Calculated properties

We ran PBEsol on a Si adatom on Mo(100) (remark: not checked against measurements) and found that its adatom binding energy relative to the free atom (negative = bound) is -7.209 eV.
When Ru at the Dy position in Dy₂O₃ (space group Ia-3, #206) (Wyckoff site 8a, coordination number 6 with O ligands, mean distance 2.28 Å, optimal growth conditions for this dopant, elemental-referenced chemical potentials 0 eV (Ru) and -6.49 eV (Dy)) is calculated with r2SCAN with HSE06 band edges (remark: the defect may not keep this charge in a larger cell; an unsure finite-size correction; the guest's 4f shell is frozen; not checked against measurements), the E_f(q = +5, EF = E_VBM) is -3.42 eV.
When a Zn atom (bonded to 4 O; 3.99 Å from the defect) at an O vacancy (charge 0; the missing O was bonded to 2 Ga and 1 Zn; nearest metals Zn at 1.5 Å, Ga at 1.9 Å, Ga at 2.4 Å, Zn at 3.2 Å and Zn at 3.4 Å) in amorphous Ga-Zn oxide (Ga:Zn = 1:2) is calculated with r2SCAN (remark: such values missed their lab check; a learned potential made the glass), the ⁶⁷Zn quadrupolar coupling constant C_Q is 26.5 MHz and the asymmetry parameter η of the electric field gradient tensor is 0.53.
When the reaction W(CO)2* + CO(g) → W(CO)3* at the added W atom (originally bonded to 4 W) on W(110) carrying one adatom (1.77 nm² cell) is calculated with RPBE//r2SCAN+rVV10 (remark: not checked against measurements; a state may be metastable), the reaction energy of the ligand's uptake is -1.42 eV.
We ran r2SCAN+rVV10 with HSE06 band edges on Ge incorporated on the Bi sublattice (Ge_Bi) in tellurobismuthite (Bi2Te3) (with the pure elements as reservoirs) (remark: not checked against measurements) and found that its defect formation energy E^f for a mid-gap Fermi level is 0.67 eV and its favoured charge state with the Fermi energy at the middle of the band gap is -1 e.
We ran HSE06 on Lu on Hf's site next to Y on Hf's site in monoclinic HfO2 (space group P21/c) (in its lowest form at each charge) (remark: not checked against measurements) and found that its algebraically smallest eigenvalue of Pij, the elastic dipole tensor, in the 0 charge state (positive if the crystal expands) is 7.4 eV, its intermediate principal elastic dipole component, charge 0 (sign convention: positive = expansive) is 17.3 eV and its maximum eigenvalue of the elastic dipole tensor Pij for q = 0 (positive = expansive) is 23.6 eV.
We ran RPBE//rev-vdW-DF2 on the reaction Cu(hfac)(vtms)* + H* → Cu(vtms)* + Hhfac* on Al-terminated θ-CuAl2(001) precovered with 13.7 H per nm² (1.83 nm² cell, Hhfac: hexafluoroacetylacetone (enol), hfac: hexafluoroacetylacetonate, vtms: vinyltrimethylsilane, SiC5H12) (remark: the surface itself rearranges; the layer rearranges into a higher form than its reference, and a lower one may exist; it may split as it lands; may include a further rebuilding of the surface) and found that its activation energy relative to the separately adsorbed reactants is 1.90 eV.
When an O atom (neighbours Ga at 1.84 Å (which has 4 O), Ga at 1.90 Å (5 O), Ga at 2.00 Å (5 O)) in a-InGaO (In:Ga = 1:5) (defect-free, quenched sample 2, 1 eV broadening, energy scale calibrated to ZnO's measured peak) is calculated with r2SCAN with a full core hole (remark: such values missed their lab check; a learned potential made the glass), the O K-edge absorption threshold (taken at a cross-section of 0.25 Mb) is 532.90 eV, the normalized first moment of the O K-edge XAS spectrum over 528–548 eV is 538.85 eV, the X-ray absorption peak energy Ep (O K edge, 1st of 2 peaks) is 534.8 eV and the energy of the 2nd of 2 peaks in the O K-edge XANES is 537.9 eV.
We ran HSE06 on charge-compensated Ga-doped tetragonal Hf0.75Zr0.25O2 (P42/nmc) with Ga on 12.5% of cation sites and vacancies on 3.12% of O sites (stress-free, one quasi-random Hf21Zr7Ga4O62 cell) (remark: not checked against measurements; the tetragonal cell is distorted, and is tetragonal only on average) and found that its calculated energy band gap (counting any defect levels) is 5.5 eV.
We ran LAK on r2SCAN geometries on the nearest metal to an H on metal at an O vacancy holding one H (charge -1; with two electrons trapped on metals) in amorphous phase of In-Ga-Zn-O with 2:3:1 cation stoichiometry (remark: such values missed their lab check; a learned potential made the glass; most sites may ionize in a larger cell; some sites aren't minima in HSE06; some sites include a lasting rearrangement of the glass; most sites are probably less stable than at charge +1) and found that its mean absolute ⁷¹Ga quadrupolar coupling constant C_Q over 21 sites where that atom is Ga is 21.7 MHz, its absolute ⁷¹Ga C_Q (lowest of 21 sites where that metal is Ga) is 7.8 MHz, its max abs(C_Q) of ⁷¹Ga for 21 sites with Ga as that atom is 37.7 MHz, its 1σ spread in the absolute ⁷¹Ga quadrupole coupling constant C_Q across 21 sites where the atom is Ga is 8.5 MHz, its mean abs. C_Q(⁷¹Ga), 11 GaO_3H_1 sites is 24.9 MHz and its mean abs. C_Q(⁷¹Ga), 10 GaO_4H_1 sites is 18.3 MHz.
When the band of the C-C stretch of CH3 bonded to C (the 3rd highest in wavenumber of 3 such; 2 modes per cell) at the reacting site after the step Si-H* + Mo(NtBu)2(NMe2)2 → Si-Mo(NtBu)2(NMe2)* + HNMe2 on Si(100)-(2×1) with the dangling bond of each dimer atom saturated by H (1.2 nm² cell) is calculated with r2SCAN+rVV10 (remark: the product may have lower forms), the mean length of the bonds involved in the stretch is 1.532 Å, the Cartesian IFC between the bonded atoms in the bond direction is 16.0 eV/Å² and the relative weight of the specified vibration in the band is 77 %.
When a Ga atom (with a share of the trapped electrons; neighbours O at 1.92, 1.94 and 1.96 Å; nearest metal In at 2.70 Å; 2.84 Å from the defect) at an O vacancy holding one H (charge -1; as H on metal; the missing O was bonded to 1 In and 2 Ga; nearest metals Ga at 1.8 Å, In at 2.4 Å, Ga at 2.8 Å, In at 3.4 Å and Ga at 3.5 Å) in amorphous phase of In-Ga-Zn-O with 3:2:1 cation stoichiometry is calculated with LAK ΔSCF on r2SCAN geometries (remark: not checked against measurements; a learned potential made the glass; it may ionize in a larger cell; metals trap two of the electrons, and in HSE06 such forms are almost never as stable as charge +1; without the cell's charged background, about 0.2 eV higher per unit of positive charge), the Ga 2p binding energy relative to the average for gallium in the defect-free film is -0.93 eV.
We ran B3LYP-D4/C-PCM on the fourth intermediate in the aqueous cleavage of the Si-O bond of SiF3-OAl(OH)3⁻ (a cluster model of a silicate of Al) by water (3 further explicit waters, in pure water, associative path; at this point: adduct) and found that its Si–O distance to the leaving group is 1.850 Å.
When the SiH2I2/CoSi(100) adsorption system (Co/Si-terminated, 3.4 CH2CHCH2/nm² preadsorbed) (1.17 nm² cell) is calculated with optB88-vdW//rev-vdW-DF2 (remark: the same calculation in rev-vdW-DF2 missed its lab check on clean surfaces; the layer rearranges into a higher form than its reference, and a lower one may exist; it may split as it lands; an adsorbate has partly split; an adsorbed state may be short-lived), the adsorption energy relative to that on the clean surface (positive = destabilized) is 0.96 eV.
When a single Rh adatom at a densely packed step edge of Al(100) is calculated with r2SCAN+rVV10 (remark: this method missed its lab check on metal adatoms; the adatom is metastable, as it's lower once it enters or rearranges the surface), the atomic adsorption energy at the ascending step edge, relative to the free atom (negative if bound) is -6.758 eV.
When the Re–F complex (Re_Mo–F_S) in 2H-MoS2 (space group P63/mmc) (2H polytype, at the measured lattice, charge 0, atom: Re with 5 S at 2.31 to 2.37 Å and 1 F at 2.94 Å, part of the defect) is calculated with r2SCAN ΔSCF (remark: such values missed their lab check, which had only other elements; the frozen core may make Re's shifts too large), the Re 4f core-level binding energy shift relative to substitutional Re on the Mo site in charge state +1 is -1.49 eV, the initial-state contribution to the Re 4f core-level shift relative to substitutional Re on the Mo site in charge state +1 is -1.49 eV and the final-state screening term in ΔEB(Re 4f) relative to Re_Mo(q = +1) is 0.00 eV.